Computed values

wolframite-type MoNiO<sub>4</sub>, Ca substituting for Mo (Ca<sub>Mo</sub>), with 25% calcium | LDA (remark: not the ground state) | net spin magnetic moment per cell 4.034 Bohr magnetons | maximum atom-resolved spin moment 0.792 Bohr magnetons
rhombohedral AlFeMnMoV (R3m), Ga substituting for Al (Ga<sub>Al</sub>), on 1 of 7 sublattice sites | PBEsol | N(E) within ~0.4 eV of E<sub>F</sub> 0.648 states/eV per atom
orthorhombic NiZn<sub>6</sub> (Cmcm), neutral Zn vacancy (V<sub>Zn</sub>) (next to 2 Ni and 9 Zn), Ni-rich limit, 28-atom supercell | HSE06 (remark: doubtful: it includes the strain energy of another functional's geometry) | defect formation energy 0.72 eV
Sn2SSe3 (P2/m) | PET-OMAD-S+D3(BJ) (machine-learned potential) (remark: doubtful: it relaxed to a cell whose proportions differ from the given one's by over 8%) | lowest optical-branch frequency at the BZ center (negative for an imaginary mode) 40.13 cm-1
trigonal Al<sub>3</sub>Co<sub>4</sub>Ti<sub>2</sub> (P-3m1), neutral antisite Ti on the Co sublattice (Ti<sub>Co</sub>) (8-fold site), 36-site supercell, all Δμ = 0 relative to the elemental phases | r2SCAN+rVV10 | defect formation energy 1.74 eV
orthorhombic Au<sub>2</sub>SbSr<sub>2</sub>(010) (Immm), 9.9-Å-thick slab | BLYP | vacuum work function 2.88 eV
NbAs2 (C2/m), Mo substituting for Nb, 1 in 16 | PBEsol | calculated HOMO-LUMO gap 0.000 eV
monoclinic O<sub>8</sub>Si<sub>2</sub>SnZn<sub>2</sub> (C2/m), neutral O vacancy (V<sub>O</sub>) (site 3 of 4), supercell size: 26 atoms | PBEsol+D3(BJ) | calculated largest spacing between adjacent energy levels near the Fermi level 1.961 eV | calculated HOMO-LUMO gap 1.961 eV
tetragonal AlBaSnZn<sub>2</sub>(100) (I4mm), 9.2-Å-thick slab | r2SCAN | specific surface energy 0.78 J m⁻²
tetragonal Al₃CePd, (100)-oriented surface, 4.3 Å thin film | HSE06 | N(E) within ~0.2 eV of E<sub>F</sub> 0.810 states/eV per atom
monoclinic Ge<sub>5</sub>NbSi<sub>3</sub>Ti<sub>3</sub> (P2), neutral Ge vacancy (V<sub>Ge</sub>) (next to 8 Ge, 2 Nb, 1 Si and 3 Ti), supercell size: 36 atoms | rSCAN | N(E) within ~0.4 eV of E<sub>F</sub> 0.390 states/eV per atom
monoclinic Hg<sub>3</sub>S<sub>2</sub>Se<sub>2</sub>Zn (C2) | r2SCAN (remark: doubtful: it includes the strain energy of another functional's geometry) | Hg<sub>2</sub>SSe–Zn<sub>2</sub>SSe mixing energy (I-42d endmembers as reference) 6.804 meV atom⁻¹
AlO<sub>3</sub>Si, (10-10) film, ≈8-Å-thick layer, indices in the ordered crystal's lattice basis | mBEEF | ionization potential 6.38 eV
cubic AgLaZn<sub>2</sub> (Fm-3m), neutral La vacancy (V<sub>La</sub>), supercell size: 32 atoms | r2SCAN | mean radial displacement of the defect's first coordination shell (positive outward) -0.651 Å | largest displacement magnitude among host-lattice atoms 0.651 Å
tetragonal Ru<sub>5</sub>Si<sub>4</sub>Ti(110) (P4/mmm), 8.3-Å-thick slab | HSE06 | vacuum work function 4.80 eV
delta-AuSn (P6<sub>3</sub>/mmc), vanadium substituting for Au, on 1 of 16 sublattice sites | HSE06 (remark: doubtful) | N(E) within ~0.4 eV of E<sub>F</sub> 0.303 states/eV per atom | net spin magnetic moment per cell 3.869 Bohr magnetons